formula; symmetry; theory; result
C2H4N4S; P21/c; r²SCAN + SOC; "valence-band spin-splitting energy 0.00 meV; valence-band spin-splitting strength αv 0.00 eV Å; SOC-induced conduction-band spin splitting 0.00 meV; conduction-band spin-splitting coefficient α 0.00 eV Å"
(NH₄)₂Se₂; Amm2; r²SCAN + SOC; "valence-band spin-splitting energy 0.00 meV; SOC-induced conduction-band spin splitting 0.00 meV"
C₁₆H₁₈BrNO₂; P2₁; r²SCAN + SOC; "valence-band spin-splitting energy 1 meV; SOC-induced conduction-band spin splitting 0.00 meV"
RbY₂InS₄; P6̄m2; r²SCAN + SOC; "valence-band spin-splitting energy 0.00 meV; SOC-induced conduction-band spin splitting 150 meV"
K₃OBr; P4/mbm; r²SCAN + SOC; "valence-band spin-splitting energy 0.00 meV; valence-band spin-splitting strength αv 0.00 eV Å; SOC-induced conduction-band spin splitting 0.00 meV; conduction-band spin-splitting coefficient α 0.00 eV Å"
K₂H₄TeO₆; C2/c; r²SCAN + SOC; "valence-band spin-splitting energy 0.00 meV; valence-band spin-splitting strength αv 0.00 eV Å; SOC-induced conduction-band spin splitting 0.00 meV; conduction-band spin-splitting coefficient α 0.00 eV Å"
Sr2P7Br; P213; r²SCAN + SOC; "valence-band spin-splitting energy 6 meV; SOC-induced conduction-band spin splitting 0.00 meV"
C₆H₂CdN₂O₄; P2₁/c; r²SCAN + SOC; "valence-band spin-splitting energy 0.00 meV; valence-band spin-splitting strength αv 0.00 eV Å; SOC-induced conduction-band spin splitting 0.00 meV; conduction-band spin-splitting coefficient α 0.00 eV Å"
KSr₂LaTe₄; P2/m; r²SCAN + SOC; "valence-band spin-splitting energy 0.00 meV; valence-band spin-splitting strength αv 0.00 eV Å; SOC-induced conduction-band spin splitting 0.00 meV; conduction-band spin-splitting coefficient α 0.00 eV Å"
strontium monoaluminate (SrAl₂O₄); Pnma; r²SCAN + SOC; "valence-band spin-splitting energy 0.00 meV; valence-band spin-splitting strength αv 0.00 eV Å; SOC-induced conduction-band spin splitting 0.00 meV; conduction-band spin-splitting coefficient α 0.00 eV Å"
AuGaSe2; Cc; r²SCAN + SOC; "valence-band spin-splitting energy 12 meV; valence-band spin-splitting strength αv 0.25 eV Å; SOC-induced conduction-band spin splitting 33 meV"
CdGa4As4Se; R3m; r²SCAN + SOC; "valence-band spin-splitting energy 0.00 meV; SOC-induced conduction-band spin splitting 0.00 meV"
Rb₃K₂InCl₆; C2/m; r²SCAN + SOC; "valence-band spin-splitting energy 0.00 meV; valence-band spin-splitting strength αv 0.00 eV Å; SOC-induced conduction-band spin splitting 0.00 meV; conduction-band spin-splitting coefficient α 0.00 eV Å"
silver(I) dicyanamide (AgC₂N₃); P3₁21; r²SCAN + SOC; "valence-band spin-splitting energy 4 meV; valence-band spin-splitting strength αv 0.08 eV Å; SOC-induced conduction-band spin splitting 0.00 meV"
strontium gallate (SrGa₂O₄); P2₁; r²SCAN + SOC; "valence-band spin-splitting energy 0.00 meV; SOC-induced conduction-band spin splitting 0.00 meV"
C₂₄H₁₄O₄; P1̄; r²SCAN + SOC; "valence-band spin-splitting energy 0.00 meV; valence-band spin-splitting strength αv 0.00 eV Å; SOC-induced conduction-band spin splitting 0.00 meV; conduction-band spin-splitting coefficient α 0.00 eV Å"
NaRa₂ReO₆; Fm3̄m; r²SCAN + SOC; "valence-band spin-splitting energy 0.00 meV; valence-band spin-splitting strength αv 0.00 eV Å; SOC-induced conduction-band spin splitting 0.00 meV; conduction-band spin-splitting coefficient α 0.00 eV Å"
84R-carborundum; R3m; r²SCAN + SOC; "valence-band spin-splitting energy 0.00 meV; SOC-induced conduction-band spin splitting 0.00 meV"
Sr2BiTaO6; C2/m; r²SCAN + SOC; "valence-band spin-splitting energy 0.00 meV; valence-band spin-splitting strength αv 0.00 eV Å; SOC-induced conduction-band spin splitting 0.00 meV; conduction-band spin-splitting coefficient α 0.00 eV Å"
Rb₃KAg₂As₂; Pm; r²SCAN + SOC; "valence-band spin-splitting energy 6 meV; SOC-induced conduction-band spin splitting 0.00 meV; conduction-band spin-splitting coefficient α 0.12 eV Å"
SnON; C2/m; r²SCAN + SOC; "valence-band spin-splitting energy 0.00 meV; valence-band spin-splitting strength αv 0.00 eV Å; SOC-induced conduction-band spin splitting 0.00 meV; conduction-band spin-splitting coefficient α 0.00 eV Å"
W₃MoSe₆S₂; P3m1; r²SCAN + SOC; "valence-band spin-splitting energy 0.00 meV; SOC-induced conduction-band spin splitting 18 meV"
C₆H₄Br₂; P2₁/c; r²SCAN + SOC; "valence-band spin-splitting energy 0.00 meV; valence-band spin-splitting strength αv 0.00 eV Å; SOC-induced conduction-band spin splitting 0.00 meV; conduction-band spin-splitting coefficient α 0.00 eV Å"
NbSe2Br2; C2/m; r²SCAN + SOC; "valence-band spin-splitting energy 0.00 meV; valence-band spin-splitting strength αv 0.00 eV Å; SOC-induced conduction-band spin splitting 0.00 meV; conduction-band spin-splitting coefficient α 0.00 eV Å"
RbNaScF5; C2/c; r²SCAN + SOC; "valence-band spin-splitting energy 0.00 meV; valence-band spin-splitting strength αv 0.00 eV Å; SOC-induced conduction-band spin splitting 0.00 meV; conduction-band spin-splitting coefficient α 0.00 eV Å"
HgAsS₂Br; P2₁/m; r²SCAN + SOC; "valence-band spin-splitting energy 0.00 meV; valence-band spin-splitting strength αv 0.00 eV Å; SOC-induced conduction-band spin splitting 0.00 meV; conduction-band spin-splitting coefficient α 0.00 eV Å"
Ca4AsCl5; C2/m; r²SCAN + SOC; "valence-band spin-splitting energy 0.00 meV; valence-band spin-splitting strength αv 0.00 eV Å; SOC-induced conduction-band spin splitting 0.00 meV; conduction-band spin-splitting coefficient α 0.00 eV Å"
Cs3PaS8; I-42m; r²SCAN + SOC; "valence-band spin-splitting energy 0.00 meV; SOC-induced conduction-band spin splitting 11 meV; conduction-band spin-splitting coefficient α 0.06 eV Å"
RbNa2Tl3Cl6; C2/m; r²SCAN + SOC; "valence-band spin-splitting energy 0.00 meV; valence-band spin-splitting strength αv 0.00 eV Å; SOC-induced conduction-band spin splitting 0.00 meV; conduction-band spin-splitting coefficient α 0.00 eV Å"
SrY₂F₈; P4/mmm; r²SCAN + SOC; "valence-band spin-splitting energy 0.00 meV; valence-band spin-splitting strength αv 0.00 eV Å; SOC-induced conduction-band spin splitting 0.00 meV; conduction-band spin-splitting coefficient α 0.00 eV Å"
CsCuH2; R-3m; r²SCAN + SOC; "valence-band spin-splitting energy 0.00 meV; valence-band spin-splitting strength αv 0.00 eV Å; SOC-induced conduction-band spin splitting 0.00 meV; conduction-band spin-splitting coefficient α 0.00 eV Å"
ZrC5H5Br3; P-1; r²SCAN + SOC; "valence-band spin-splitting energy 0.00 meV; valence-band spin-splitting strength αv 0.00 eV Å; SOC-induced conduction-band spin splitting 0.00 meV; conduction-band spin-splitting coefficient α 0.00 eV Å"